Calculated properties

OFR2 run on Ta8Nb2C7S (space group Cc), far pair finished: density of states N(E) averaged over approximately E_F ± 0.4 eV = 0.364 states/eV per atom
PBEsol run on Ca2MgAsSb (space group Cmc2_1) finished: electron effective mass = 0.30 m0